{"compound": "Y2Rh2Zn", "space_group": "No. 71", "method": "optB88-vdW", "density of states within about 0.2 eV of the Fermi energy [states/eV per atom]": 0.531}
{"compound": "La2Co5B4", "space_group": "No. 69", "system": "Rh_{Co} (site 2 of 3), 1 in 15", "method": "HSE06", "substitution energy E_sub [eV]": -1.22}
{"compound": "RbRuF6", "space_group": "No. 166", "system": "(11-20) slab, 11.7 Å film", "method": "PBEsol", "γ_surf [J/m2]": 0.07}
{"compound": "InBi3Te4", "space_group": "No. 139", "method": "r2SCAN", "unit-cell parameter a [Å]": 6.472, "c [Å]": 12.76, "calculated density [g/cm3]": 7.783, "nearest-neighbor distance averaged over all atoms [Å]": 3.180, "min. internuclear distance [Å]": 3.154}
{"compound": "IrNi2CuAl4", "space_group": "No. 25", "system": "neutral Cu_{Ir} (next to 8 Al, 3 Cu and 3 Ir), 32-atom cell", "method": "PBEsol", "density of states within about 0.4 eV of the Fermi energy [states/eV per atom]": 0.326}
{"compound": "ordered InTe0.5S0.5", "space_group": "No. 31", "system": "neutral In_{Te}, 32-atom cell", "method": "WC", "theoretical electronic gap between occupied and empty levels [eV]": 0.000}
{"compound": "Pd2AuSnSb", "space_group": "P3m1", "system": "neutral Sb vacancy, 30-atom cell, from the pure elements", "method": "PET-OMAD-S (machine-learned potential)", "formation energy E_f [eV]": 1.65}
{"compound": "hexagonal TaB2", "system": "Ca_{Ta}, 1 in 24", "method": "PBEsol", "substitution energy E_sub [eV]": 0.41}
{"compound": "WPbO4", "space_group": "No. 198", "method": "LDA", "theoretical widest gap in the density of states around EF [eV]": 4.251, "theoretical electronic gap between occupied and empty levels [eV]": 4.251, "lab value": "WPbO4 (scheelite, I41/a): band gap = 3.9 eV"}
{"compound": "ordered Hf0.25Zr0.75S1.5Se0.5", "space_group": "No. 1", "method": "HSE06+D3(BJ)", "theoretical widest gap in the density of states around EF [eV]": 1.189, "theoretical electronic gap between occupied and empty levels [eV]": 1.189}
{"compound": "ordered Zr0.5Ti0.5N", "space_group": "No. 164", "method": "r2SCAN", "density of states within about 0.4 eV of the Fermi energy [states/eV per atom]": 0.366}
{"compound": "Ti2Zn3Al3", "space_group": "No. 47", "method": "r2SCAN", "remark": "doubtful: the average over energy may be far from the value at the Fermi level itself, and can even change the other way", "density of states within about 0.4 eV of the Fermi energy [states/eV per atom]": 0.336}
{"compound": "La2Ni2O5", "space_group": "No. 84", "method": "r2SCAN+rVV10", "CBM effective mass [m_e]": 2.12}
{"compound": "Ti2Nb4Ni9", "space_group": "No. 8", "method": "BEEF-vdW", "density of states within about 0.4 eV of the Fermi energy [states/eV per atom]": 1.001}
{"compound": "SrScSn", "system": "thin (100)-oriented layer, about 7 Å thick (on the ordered crystal's own axes), with Mn for the outermost Sc", "method": "PBEsol", "E_vac − EF [eV]": 3.15}
{"compound": "ordered Li0.5Na0.5PbBr3", "space_group": "No. 146", "method": "DD-RSH-CAM", "theoretical band gap [eV]": 4.66}
{"compound": "RbTl3I4", "space_group": "No. 65", "system": "neutral v_{I} (next to 1 Rb and 5 Tl), 32-atom cell, from the pure elements", "method": "r2SCAN", "formation energy E_f [eV]": 3.24}
{"compound": "B11 TiAg", "space_group": "P4/nmm", "system": "Y substituting for Ti, 1 in 16", "method": "r2SCAN", "density of states within about 0.4 eV of the Fermi energy [states/eV per atom]": 0.504}
{"compound": "Cs2TeCl4Br2", "space_group": "No. 139", "system": "(100) slab, 11.3 Å film", "method": "PBEsol", "γ_surf [J/m2]": 0.08}
{"compound": "InTaOBr4", "space_group": "C2", "system": "sheet, 2 layers", "method": "rVV10", "CBM effective mass [m_e]": 0.47}
{"compound": "Pd2Ni2AgIn5", "space_group": "No. 156", "method": "PBEsol", "density of states within about 0.2 eV of the Fermi energy [states/eV per atom]": 0.421, "Voigt–Reuss–Hill shear modulus [GPa]": 40.01, "polycrystalline Young's modulus (Hill) [GPa]": 107.2, "C11 [GPa]": 159.9, "C12 [GPa]": 94.55, "C13 [GPa]": 71.76}
{"compound": "FePtNi2", "space_group": "No. 119", "method": "r2SCAN", "unit-cell parameter a [Å]": 3.668, "c [Å]": 7.282, "calculated density [g/cm3]": 12.49, "nearest-neighbor distance averaged over all atoms [Å]": 2.584, "min. internuclear distance [Å]": 2.584}
{"compound": "TbRuGa3", "space_group": "No. 221", "system": "Ag_{Ru}, 1 in 6", "method": "PBEsol", "density of states within about 0.4 eV of the Fermi energy [states/eV per atom]": 1.242, "spin polarization near the Fermi level [%]": -68.74, "largest atomic spin magnetic moment [μB]": 5.876}
{"compound": "Y2ScZn", "space_group": "No. 99", "system": "(110) slab, 7.3 Å film", "method": "HSE06", "theoretical band gap [eV]": 0.00}